Computed values

ZnCaBaSb2 (space group Cmc21, No. 36) was studied in HSE06 + SOC, where its intrinsic electron or hole concentration at 300 K equals 5.8e+15 cm^-3, its intrinsic electron or hole concentration at 600 K equals 5.6e+17 cm^-3 and its intrinsic electron or hole concentration at 900 K equals 3.6e+18 cm^-3.
Ag3SbS4 (space group I-42m) was studied in r²SCAN + SOC (remark: The undoped crystal's own electrons and holes change the coefficient by 10 μV/K or more up to 10¹⁹ per cm³ at 600 K and up to 10¹⁹ at 900 K, and the second set's often at heavier doping and lower temperature too. Those values, of which some even have their sign reversed, hang on the gap, and on giving electrons and holes the same relaxation time. r2SCAN usually makes a gap too narrow. HSE06 gives these bands a gap of 1.16 eV), where its intrinsic electron or hole concentration at 300 K equals 9.1e+14 cm^-3, its intrinsic electron or hole concentration at 600 K equals 3.4e+17 cm^-3 and its intrinsic electron or hole concentration at 900 K equals 3.6e+18 cm^-3.
BiTm (space group Fm-3m, No. 225) was studied in HSE06 hybrid DFT, where its intrinsic electron or hole concentration at 300 K equals 4.1e+20 cm^-3, its intrinsic electron or hole concentration at 600 K equals 4.2e+20 cm^-3 and its intrinsic electron or hole concentration at 900 K equals 4.5e+20 cm^-3.
Within HSE06 + SOC, Cu2MgSnSe4 (space group P-42m) is found to have an intrinsic electron or hole concentration at 300 K of 3.4e+15 cm^-3, an intrinsic electron or hole concentration at 600 K of 5.2e+17 cm^-3 and an intrinsic electron or hole concentration at 900 K of 3.9e+18 cm^-3.
zinc blende GaSb was studied in r²SCAN + SOC (remark: The undoped crystal's own electrons and holes change the coefficient by 10 μV/K or more up to 10¹⁸ per cm³ at 600 K and up to 10¹⁹ at 900 K, and the second set's often at heavier doping and lower temperature too. Those values, of which some even have their sign reversed, hang on the gap, and on giving electrons and holes the same relaxation time. r2SCAN usually makes a gap too narrow. HSE06 gives these bands a gap of 0.66 eV), where its intrinsic electron or hole concentration at 300 K equals 2.4e+15 cm^-3, its intrinsic electron or hole concentration at 600 K equals 2.7e+17 cm^-3 and its intrinsic electron or hole concentration at 900 K equals 2.4e+18 cm^-3.
Within r²SCAN + SOC, CuLaCaSe2S (space group Cmcm, No. 63) is found to have an intrinsic electron or hole concentration at 900 K of 3e+16 cm^-3.
Within r²SCAN + SOC, ordered W0.75Mo0.25S2 (space group P-6m2, No. 187) (remark: The undoped crystal's own electrons and holes change the coefficient by 10 μV/K or more up to 10¹⁸ per cm³ at 900 K, and the second set's often at heavier doping and lower temperature too. Those values hang on the gap, and on giving electrons and holes the same relaxation time. r2SCAN usually makes a gap too narrow) is found to have an intrinsic electron or hole concentration at 600 K of 8.6e+15 cm^-3 and an intrinsic electron or hole concentration at 900 K of 3.5e+17 cm^-3.
NbAu3Te2Se2 (space group Cmm2, No. 35) was studied in HSE06 + SOC, where its intrinsic electron or hole concentration at 900 K equals 1.3e+16 cm^-3.
Within r²SCAN + SOC, HgOHF (space group P212121, No. 19) is found to have an intrinsic electron or hole concentration at 900 K of 7e+15 cm^-3.
Within HSE06 hybrid DFT, ErPdSb (space group F-43m) is found to have an intrinsic electron or hole concentration at 300 K of 7.7e+15 cm^-3, an intrinsic electron or hole concentration at 600 K of 1.3e+18 cm^-3 and an intrinsic electron or hole concentration at 900 K of 8.7e+18 cm^-3.
AgP3S6 (space group P2/c, No. 13) was studied in r²SCAN + SOC, where its intrinsic electron or hole concentration at 900 K equals 3.6e+15 cm^-3.
SnAgHo (space group P63mc, No. 186) was studied in r²SCAN + SOC (remark: The undoped crystal's own electrons and holes change the coefficient by 10 μV/K or more up to 10²⁰ per cm³ at 300 K, up to 10²⁰ at 600 K and up to 10²¹ at 900 K, and the second set's often at heavier doping and lower temperature too. Those values, of which some even have their sign reversed, hang on the overlap, and on giving electrons and holes the same relaxation time. r2SCAN can close a real gap. In the DFT code and without spin-orbit coupling, HSE06 gives these bands no gap), where its intrinsic electron or hole concentration at 300 K equals 4.2e+20 cm^-3, its intrinsic electron or hole concentration at 600 K equals 4.4e+20 cm^-3 and its intrinsic electron or hole concentration at 900 K equals 5e+20 cm^-3.
dipotassium rhodizonate (KC3O3) was studied in r²SCAN + SOC (remark: The undoped crystal's own electrons and holes change the coefficient by 10 μV/K or more up to 10¹⁸ per cm³ at 900 K, and the second set's often at heavier doping and lower temperature too. Those values hang on the gap, and on giving electrons and holes the same relaxation time. r2SCAN usually makes a gap too narrow. HSE06 gives these bands a gap of 1.79 eV; The holes are so heavy that they may hop rather than move in bands, which the calculation assumes), where its intrinsic electron or hole concentration at 900 K equals 3.8e+17 cm^-3.
Within r²SCAN + SOC, Al2CaSr2As4 (space group C2/m, No. 12) (remark: The undoped crystal's own electrons and holes change the coefficient by 10 μV/K or more up to 10¹⁸ per cm³ at 600 K and up to 10¹⁹ at 900 K, and the second set's often at heavier doping and lower temperature too. Those values, of which some even have their sign reversed, hang on the gap, and on giving electrons and holes the same relaxation time. r2SCAN usually makes a gap too narrow. HSE06 gives these bands a gap of 0.78 eV) is found to have an intrinsic electron or hole concentration at 300 K of 3.8e+14 cm^-3, an intrinsic electron or hole concentration at 600 K of 2.4e+17 cm^-3 and an intrinsic electron or hole concentration at 900 K of 2.8e+18 cm^-3.
Within HSE06 + SOC, ZnSrBaAs2 (space group Cmc21, No. 36) is found to have an intrinsic electron or hole concentration at 600 K of 7.5e+14 cm^-3 and an intrinsic electron or hole concentration at 900 K of 5.7e+16 cm^-3.
Zn4CdTe4Se (space group Imm2, No. 44) was studied in HSE06 + SOC, where its intrinsic electron or hole concentration at 900 K equals 2.3e+14 cm^-3.
Within HSE06 + SOC, Cu3AsS4 (space group P-43m, No. 215) is found to have an intrinsic electron or hole concentration at 300 K of 2.9e+20 cm^-3, an intrinsic electron or hole concentration at 600 K of 3.2e+20 cm^-3 and an intrinsic electron or hole concentration at 900 K of 3.7e+20 cm^-3.
Within HSE06 + SOC, In7AlAs8 (space group F-43m) is found to have an intrinsic electron or hole concentration at 600 K of 1.4e+16 cm^-3 and an intrinsic electron or hole concentration at 900 K of 2.2e+17 cm^-3.
Within HSE06 + SOC, PtPd3S4 (space group P42/m, No. 84) is found to have an intrinsic electron or hole concentration at 600 K of 6.7e+16 cm^-3 and an intrinsic electron or hole concentration at 900 K of 1.5e+18 cm^-3.
Within HSE06 + SOC, TiRuRhGa (space group F-43m) is found to have an intrinsic electron or hole concentration at 300 K of 3.8e+18 cm^-3, an intrinsic electron or hole concentration at 600 K of 2.7e+19 cm^-3 and an intrinsic electron or hole concentration at 900 K of 6.8e+19 cm^-3.
NaMgSb (space group P4/nmm) was studied in HSE06 + SOC, where its intrinsic electron or hole concentration at 900 K equals 1.9e+16 cm^-3.
Bi4BaO6Br2 (space group I4/mmm, No. 139) was studied in HSE06 + SOC, where its intrinsic electron or hole concentration at 300 K equals 6.7e+18 cm^-3, its intrinsic electron or hole concentration at 600 K equals 3.2e+19 cm^-3 and its intrinsic electron or hole concentration at 900 K equals 7.5e+19 cm^-3.
Within r²SCAN + SOC, AlZn2CuSe4 (space group I-42m, No. 121) is found to have an intrinsic electron or hole concentration at 900 K of 5.2e+15 cm^-3.
Within r²SCAN + SOC, Au3CsSe2 (space group P-3m1, No. 164) is found to have an intrinsic electron or hole concentration at 900 K of 1.1e+15 cm^-3.